## the reaction SiH2Cl2* → SiH2Cl* + Cl* on Si-terminated NbSi2(10-12) precovered with 16.3 F per nm², 1.53 nm² cell
rev-vdW-DF2 results
remark: this method missed its lab check on clean surfaces' barriers; the surface itself rearranges; the layer rearranges into a lower form than its reference; it may split as it lands; the layer has a lower arrangement that the search missed; the barrier may be far too high, as the path may not begin at the reactant's lowest pose; counts from the reactant's rearranged layer; the top may be too high, as its layer is in a higher form than the reactant's; may include a further rebuilding of the surface
activation energy (Ea) relative to the adsorbed reactant state: 5.45 eV